Computed values

Formula, System, Theory, Remark, Result
a-SiO2 (4.1 OH/nm²), "dicarbonyl(methylcyclopentadienyl)(nitrosyl)molybdenum adsorbed on a full inhibitor layer of (dimethylamino)trimethylsilane (bound by SiMe3(NMe2) + H* → SiC3H9* + C2H7N; 2.8 per nm²), less one molecule per cell,, 1.45 nm² cell, gas at 10 Pa", transition-state theory on r2SCAN+rVV10, not checked against measurements; one patch of a glass that a learned potential made; the slab has a lower form; with estimated vibrations, "log10(θ) at adsorption-desorption equilibrium for the intact molecule, 250 °C, reactions ignored -7.9"
"amorphous WO3 with 4.1 OH per nm² (a model of tungsten's native oxide), carrying the product of O-H* + Mo(NMe2)4 → O-Mo(NMe2)3* + HNMe2", "H2 adsorbed, 1.46 nm² cell, gas at 10 Pa", transition-state theory on r2SCAN+rVV10, not checked against measurements; one patch of a glass that a learned potential made; the precursor's own reaction is doubtful, "log10(θ) at adsorption-desorption equilibrium for the intact molecule, 250 °C, reactions ignored -7.4"
bare (110) face of tungsten, "Mo(CO)6 adsorbed on a full inhibitor layer of aniline (bound by aniline → C6H6N* + ½ H2; 2.7 per nm²), 1.48 nm² cell, gas at 10 Pa", transition-state theory on rev-vdW-DF2//r2SCAN+rVV10, not checked against measurements; with estimated vibrations, "log10(θ) at adsorption-desorption equilibrium for the intact molecule, 250 °C, reactions ignored -8.6"
"TiN(111) ending in a complete oxygen layer at the would-be nitrogen sites, with every third O atom bonded to H", "bis(ethylcyclopentadienyl)ruthenium adsorbed on a full inhibitor layer of 3-hexyne (bound by hexyne + H* → C6H11*; 3.1 per nm²), 1.62 nm² cell, gas at 10 Pa", transition-state theory on r2SCAN+rVV10, not checked against measurements; with estimated vibrations, "log10(θ) at adsorption-desorption equilibrium for the intact molecule, 250 °C, reactions ignored -9.0"
"AlN(0001), with NH2 on three in four of the top Al atoms and NH3 on the rest, carrying the product of RuCpEt(CO)2 → Ru(C5H5)Et(CO)* + CO", "H2 adsorbed, 1.00 nm² cell, gas at 10 Pa", transition-state theory on r2SCAN+rVV10, not checked against measurements; the polar slab has an unscreened field; the precursor's own reaction is doubtful, "log10(θ) at adsorption-desorption equilibrium for the intact molecule, 250 °C, reactions ignored -7.1"
bare (0001) face of cobalt, "bis(ethylcyclopentadienyl)ruthenium adsorbed on a full inhibitor layer of bis(dimethylamino)dimethylsilane (bound by SiMe2(NMe2)2 → SiC6H17N2* + ½ H2; 0.7 per nm²), 1.47 nm² cell, gas at 10 Pa", transition-state theory on r2SCAN+rVV10, not checked against measurements; with estimated vibrations, "log10(θ) at adsorption-desorption equilibrium for the intact molecule, 250 °C, reactions ignored -4.9"
bare (0001) face of ruthenium, "bis(ethylcyclopentadienyl)ruthenium adsorbed on a full inhibitor layer of imidazole (bound by imidazole → C3H3N2* + ½ H2; 4.4 per nm²), 1.57 nm² cell, gas at 10 Pa", transition-state theory on r2SCAN+rVV10, not checked against measurements; with estimated vibrations, "log10(θ) at adsorption-desorption equilibrium for the intact molecule, 250 °C, reactions ignored -8.9"
hydroxylated monoclinic HfO2(-111) surface with 2.3 terminal and 2.3 bridging OH groups per nm², "HfCl4 adsorbed on a full inhibitor layer of aniline (bound by aniline + OH* → C6H6N* + H2O; 4.6 per nm²), 1.31 nm² cell, gas at 10 Pa", transition-state theory on r2SCAN+rVV10, not checked against measurements; with estimated vibrations, "log10(θ) at adsorption-desorption equilibrium for the intact molecule, 250 °C, reactions ignored -9.8"
amorphous MoO3 with 4.1 OH per nm² (a model of molybdenum's native oxide), "H2O adsorbed on a full inhibitor layer of acetic acid (bound by AcOH + OH* → C2H3O2* + H2O; 4.1 per nm²), 1.46 nm² cell, gas at 10 Pa", transition-state theory on rev-vdW-DF2//r2SCAN+rVV10, r2SCAN+rVV10 missed its lab check on layers' densities and losses; one patch of a glass that a learned potential made, "log10(θ) at adsorption-desorption equilibrium for the intact molecule, 250 °C, reactions ignored -7.8"
bare Cu(111), "TiBr4 adsorbed on a full inhibitor layer of butanethiol (bound by BuSH → C4H9S* + ½ H2; 6.1 per nm²), less one molecule per cell,, 1.48 nm² cell, gas at 10 Pa", transition-state theory on optB88-vdW//r2SCAN+rVV10, not checked against measurements; with estimated vibrations, "log10(θ) at adsorption-desorption equilibrium for the intact molecule, 400 °C, reactions ignored -6.6"
bare (111) face of platinum, "MoO2Cl2 adsorbed on a full inhibitor layer of pyridine (bound by pyridine → C5H4N* + ½ H2; 4.2 per nm²), less one molecule per cell,, 1.67 nm² cell, gas at 10 Pa", transition-state theory on rev-vdW-DF2//r2SCAN+rVV10, not checked against measurements; with estimated vibrations, "log10(θ) at adsorption-desorption equilibrium for the intact molecule, 400 °C, reactions ignored -4.8"
(0001)-oriented β-Si3N4 surface functionalized with chlorine at 6.0 atoms/nm² and NH at 6.0 groups/nm², "MoF6 adsorbed, 1.50 nm² cell, gas at 10 Pa", transition-state theory on optB88-vdW//r2SCAN+rVV10, not checked against measurements, "log10(θ) at adsorption-desorption equilibrium for the intact molecule, 250 °C, reactions ignored -9.1"
bare (110) face of NiAl, "methoxo(methyl)bis(methylcyclopentadienyl)hafnium adsorbed, 0.92 nm² cell, gas at 10 Pa", transition-state theory on optB88-vdW//r2SCAN+rVV10, not checked against measurements, "log10(θ) at adsorption-desorption equilibrium for the intact molecule, 250 °C, reactions ignored -4.3"
OH-terminated amorphous Ta2O5 (4.7 OH per nm²) carrying O-Ru(C5H5)(CO)2* formed via O-H* + RuCpEt(CO)2 → O-Ru(C5H5)(CO)2* + C2H6, "H2 adsorbed, 1.27 nm² cell, gas at 10 Pa", transition-state theory on r2SCAN+rVV10, not checked against measurements; one patch of a glass that a learned potential made; the slab has a lower form, "log10(θ) at adsorption-desorption equilibrium for the intact molecule, 250 °C, reactions ignored -7.9"
"hydroxylated rutile SnO2(110), with 4.7 terminal OH and 4.7 bridging OH per nm²", "bis(cyclopentadienyl)ruthenium adsorbed, 1.29 nm² cell, gas at 10 Pa", transition-state theory on rev-vdW-DF2//r2SCAN+rVV10, not checked against measurements; an electron probably moves on adsorption; sensitive to the slab's thickness, "log10(θ) at adsorption-desorption equilibrium for the intact molecule, 250 °C, reactions ignored -7.3"
wurtzite CoO(0001) with 5.7 bridging OH per nm² (a model of cobalt's native oxide), "bis(cyclopentadienyl)dimethylhafnium adsorbed, 1.40 nm² cell, gas at 10 Pa", transition-state theory on rev-vdW-DF2//r2SCAN+rVV10, not checked against measurements; this method nearly closes the oxide's gap, "log10(θ) at adsorption-desorption equilibrium for the intact molecule, 250 °C, reactions ignored -8.4"